First-principles data

[DFT-PBEsol] Cs2PuCl6 (space group P-3m1, #164): net magnetization = 0.44 Bohr magnetons per atom
[DFT (r2SCAN)] Rb5LiSOTe (space group P4mm, #99): static dielectric constant κ = 7.7
[DFT (r2SCAN)] Sc5Ga3N8 (space group R-3m, #166): density ρ = 5.338 g/cm3, average nearest-neighbor distance = 2.186 Å, lattice parameter along the a axis = 3.130 Å, cell length c = 60.07 Å, Ga-site bond length averaged over the 6 nearest neighbours = 2.159 Å
[MS-B86bl] V3AuCu (space group I4mm, #107): E_form = -0.10 eV per atom